Calculated properties

Formula; Symmetry; System; Theory; Remark; Hole effective mass (harmonic mean over directions) [m0]; expt.
orthorhombic tin selenide; Pnma, no. 62; -; LDA; -; 0.194; hole mass 0.15 m_e (orthorhombic, density-of-states)
hafnium oxide (HfO2); -; two-dimensional crystal; LAK; -; 1.608; -
rhombohedral ScBi2AlO6; R3, no. 146; -; RPBE; doubtful; 1.758; -
α-silicon nitride; -; -; PW91; -; 1.394; -